Task: estimate the HSE06-D3(BJ)//r²SCAN+rVV10 result for the reaction In(OH)* + F* + H2O(g) → In(OH)2* + HF(g) at a top In atom (originally bonded to 6 F) on InF3(01-12) (1.17 nm² cell) (remark: not checked against measurements).
Answer: reaction energy for uptake of the ligand 0.13 eV